Si2CN4 (Aea2), (100) surface, 8.3 Å film / DFT (PBEsol) / CBM depth below vacuum: 2.97 eV
hexagonal close-packed Ru, (10-10)-oriented surface, 11.6 Å thin film / PW91 / electronic density of states near the Fermi level (within about 0.2 eV): 1.159 states/eV per atom
Sr3AlN3 (P6_3/m, no. 176), (0001)-oriented surface, 8.0 Å thin film / DFT (PBEsol) / E_vac − E_VBM: 3.44 eV
Y2CoGa8 (P4/mmm, no. 123) / DFT-LDA / lattice parameter along the a axis: 4.124 Å / c lattice constant: 10.86 Å [measured: a = 4.226, c = 11.04 Å (Ho2CoGa8 type)]